Computed values

bare Cu(100), O atom (bonded to 4 Cu of the surface) of reacted O3 (split into O (on Cu) and O2 (on Cu)), coverage 0.99 per nm² by r2SCAN+rVV10 (remark: other products may be lower) → smallest r(O–Cu) to a substrate atom 1.91 Å, max. O-Cu bond length (adsorbate-substrate) 2.02 Å, vertical distance above the highest heavy atom of the adsorbate-free surface 0.8 Å